DFT results

DFT (PBEsol) gives Cd substituting for Sn (site 4 of 4) in Ag5CuSn2 (space group Pm) (25% Cd) a density of states within about 0.4 eV of the Fermi energy of 0.292 states/eV per atom.
TPSS predicts that the point defect Sb_Te in a sheet of ScTeI (with 25% antimony) has a computed largest eigenvalue gap in the neighborhood of the Fermi level of 0.713 eV and a computed E_LUMO − E_HOMO of 0.000 eV.
PW91 predicts that the (11-20) surface of hcp Fe (space group P63/mmc) (4.9 Å film) (remark: doubtful) has a work function φ of 4.54 eV. In experiments on Fe (Im-3m), the work function is 4.63 eV (approximate, photoelectric threshold).
optB88-vdW predicts that an ultrathin sheet of InSe (space group No. 160) (1L) has an ionization potential of 6.21 eV.
DFT (r2SCAN) predicts that HfZrAl6 (space group Cmcm) has a mean bond length at the Hf site for 12-fold coordination of 2.890 Å.
MACE-MPA-0 (machine-learned potential) gives CdGePAs (space group No. 160) a volume of 26.2 Å³ per atom.
DFT (PBEsol) gives the point defect Li_i^{0} in HfZrO4 (space group No. 51) (calculated in a cell of 24 atoms) (remark: doubtful: the moment doesn't fit the electron count, so bands are partly filled on this k-mesh) a M_tot per cell of 0.665 Bohr magnetons and a largest atomic spin magnetic moment of 0.024 Bohr magnetons.
DFT (PBEsol) predicts that β-PbF2(111) (13.6-Å-thick slab) (remark: doubtful) has a nearest-neighbor distance averaged over all atoms of 2.467 Å and a minimum nearest-neighbour distance of 2.436 Å.
PBE0 gives KLaTi2O6(100) (space group No. 121) (10.9-Å-thick slab) a computed Eg of 4.70 eV.
DFT (PBEsol) gives IrCoCu2Al4 (space group Cmm2) an a-axis lattice constant of 5.020 Å, a unit-cell edge length b of 7.953 Å and a length of lattice vector c of 5.098 Å.
DFT (PBEsol) gives the point defect V_Te^{0} (site 4 of 4) in Hg3Zn2SeTe4 (space group No. 8) (calculated in a cell of 30 atoms) a computed E_LUMO − E_HOMO of 0.000 eV.
DFT (PBE) predicts that Sn3CGe2(11-20) (space group No. 156) (8.1-Å-thick slab) has an ionization potential of 4.31 eV.